{"formula": "Ag2NiCl4 (silver nickel chloride)", "sg": "Cmmm, #65", "xc": "r2SCAN+U shifted to the HSE06 gap", "refractive index extrapolated to infinite wavelength": 1.90, "high-frequency relative permittivity": 3.62, "index of refraction at 589 nm": 1.94, "Δn (long-wavelength limit)": 0.014, "birefringence (λ = 589 nm)": 0.016, "Abbe number": 30}
{"formula": "K4SmHo3Se8 (potassium samarium holmium selenide)", "sg": "R-3m, #166", "xc": "r2SCAN+rVV10 shifted to the HSE06 gap", "refractive index extrapolated to infinite wavelength": 2.29, "high-frequency relative permittivity": 5.23, "index of refraction at 589 nm": 2.43, "Δn (long-wavelength limit)": 0.127, "birefringence (λ = 589 nm)": 0.177, "lowest photon energy with direct absorption coefficient α_dir ≥ 1 μm⁻¹ [eV]": 3.43}
{"formula": "NaNb6O15F", "sg": "Amm2, #38", "xc": "r2SCAN shifted to the HSE06 gap", "refractive index extrapolated to infinite wavelength": 2.25, "high-frequency relative permittivity": 5.08, "index of refraction at 589 nm": 2.36, "Δn (long-wavelength limit)": 0.157, "birefringence (λ = 589 nm)": 0.204, "Abbe number": 16}
{"formula": "RbTl2TaCl8 (rubidium thallium tantalum chloride)", "sg": "P2/m, #10", "xc": "r2SCAN+rVV10 shifted to the HSE06 gap", "refractive index extrapolated to infinite wavelength": 2.00, "high-frequency relative permittivity": 4.01, "index of refraction at 589 nm": 2.23, "Δn (long-wavelength limit)": 0.151, "birefringence (λ = 589 nm)": 0.407, "lowest photon energy with direct absorption coefficient α_dir ≥ 1 μm⁻¹ [eV]": 2.34}
{"formula": "SnS2 (tin sulfide)", "sg": "R-3m, #166", "xc": "r2SCAN+rVV10 shifted to the HSE06 gap", "refractive index extrapolated to infinite wavelength": 2.64, "high-frequency relative permittivity": 6.97, "index of refraction at 589 nm": 2.84, "Δn (long-wavelength limit)": 0.120, "birefringence (λ = 589 nm)": 0.099, "lowest photon energy with direct absorption coefficient α_dir ≥ 1 μm⁻¹ [eV]": 2.71, "observed": "SnS2 (CdI2 type, P-3m1): size of the birefringence = 0.69 (single crystal, at 690 nm); SnS2 (P-3m1): refractive index = 2.85 (at 589 nm, middle principal value), electronic permittivity = 7.6 (in the basal plane, infrared reflectivity)"}
{"formula": "Mg2OsH6 (magnesium osmium hydride)", "sg": "Fm-3m, #225", "xc": "r2SCAN shifted to the HSE06 gap", "refractive index extrapolated to infinite wavelength": 2.18, "high-frequency relative permittivity": 4.73, "index of refraction at 589 nm": 2.23, "Abbe number": 34, "lowest photon energy with direct absorption coefficient α_dir ≥ 1 μm⁻¹ [eV]": 5.27, "theoretical absorption onset energy minus bandgap [eV]": 0.61}
{"formula": "RbLuBeSe3 (rubidium lutetium beryllium selenide)", "sg": "Cmcm, #63", "xc": "r2SCAN+rVV10 shifted to the HSE06 gap", "refractive index extrapolated to infinite wavelength": 2.26, "high-frequency relative permittivity": 5.09, "index of refraction at 589 nm": 2.36, "Δn (long-wavelength limit)": 0.115, "birefringence (λ = 589 nm)": 0.155, "Abbe number": 15}
{"formula": "AlNb3(AsO4)6", "sg": "R3", "xc": "r2SCAN shifted to the HSE06 gap", "refractive index extrapolated to infinite wavelength": 1.81, "high-frequency relative permittivity": 3.27, "index of refraction at 589 nm": 1.85, "Δn (long-wavelength limit)": 0.008, "birefringence (λ = 589 nm)": 0.009, "Abbe number": 29}